Computed values

compound  symmetry  system  method  remark  result
KSbSe2  P2/c  +4.5% uniaxial strain along [001], other dimensions held  PET-OMat-S (machine-learned potential)  -  ΔE vs. the undeformed cell 8.629 meV atom⁻¹; uniaxial tensile stress (negative in compression) 1.653 GPa
InGa5P3As3  Cm  ε_biax = -2.25% in the (001) plane  GFN1-xTB (tight binding)  -  ΔE vs. the undeformed cell 8.919 meV atom⁻¹; average of the two in-plane principal stresses (tension taken as positive) -2.788 GPa
molybdenum ditelluride  P2_1/m  -2.4% (001) biaxial strain, out-of-plane dimension fixed  PBE+D3(BJ)  doubtful  ΔE vs. the undeformed cell 17.86 meV atom⁻¹
CaYb  Pmmn  -2.25% uniaxial strain along [100]  PET-OMat-S (machine-learned potential)  doubtful: it relaxed to a cell whose proportions differ from the given one's by over 8%  ΔE vs. the undeformed cell 1.770 meV atom⁻¹; uniaxial tensile stress (negative in compression) -0.777 GPa
K2BaMgP2O8  P-3m1  ε_biax = -1.5% in the (0001) plane  GGA-PBEsol  -  ΔE vs. the undeformed cell 4.592 meV atom⁻¹; average of the two in-plane principal stresses (tension taken as positive) -3.457 GPa
In3P2As  P3m1  +2% biaxial strain in the (0001) plane, other dimensions held  LDA  -  ΔE vs. the undeformed cell 9.210 meV atom⁻¹; average of the two in-plane principal stresses (tension taken as positive) 2.931 GPa
15R-zinc sulphide  -  +2.25% shear, axes [1-100] and [0001]  PET-OMat-S (machine-learned potential)  -  ΔE vs. the undeformed cell 0.985 meV atom⁻¹; τ_shear 0.685 GPa
WNb2 intermetallic  P-3m1  ε_biax = -0.5% in the (0001) plane  PET-OMAD-S (machine-learned potential)  -  ΔE vs. the undeformed cell 0.464 meV atom⁻¹; average of the two in-plane principal stresses (tension taken as positive) -0.871 GPa
ordered Cd0.6Zn0.4S  R3m  uniaxial strain ∥ [11-20]: -1%  Stillinger-Weber (force field)  -  ΔE vs. the undeformed cell 0.838 meV atom⁻¹; uniaxial tensile stress (negative in compression) -1.147 GPa
BaSrFeBiO6  F-43m  +1% uniaxial strain along [110], other dimensions held  PET-OMat-S (machine-learned potential)  not the ground state  ΔE vs. the undeformed cell 0.930 meV atom⁻¹; uniaxial tensile stress (negative in compression) 2.043 GPa
GeSi3O8  P2/m  +3% biaxial strain in the (001) plane, other dimensions held  SevenNet-l3i5 (machine-learned potential)  -  ΔE vs. the undeformed cell 30.02 meV atom⁻¹; average of the two in-plane principal stresses (tension taken as positive) 18.17 GPa
indium gallium nitride (InGa2N3)  R3  ε_biax = +1.2% in the (0001) plane  GFN1-xTB (tight binding)  -  ΔE vs. the undeformed cell 2.233 meV atom⁻¹; average of the two in-plane principal stresses (tension taken as positive) 2.054 GPa